Calculated properties

crystal	case	method	remark	v_Cu migration energy, [-101] direction [eV]	v_Cu migration energy, [1-21] direction [eV]	Em(Cu_i) along [-101], self-interstitial [eV]	Em(Cu_i) along [1-21], self-interstitial [eV]
Cu self-diffusion along the coincidence interface of Cu(111) with Ta-terminated trigonal Ta2N(0001)	13:9 lattice match, 13.9° rotation, strains of -1.2% and -1.2% in Ta₂N	RPBE	the same calculation in r2SCAN missed its lab check; an idealized interface	0.95	0.95	0.13	0.13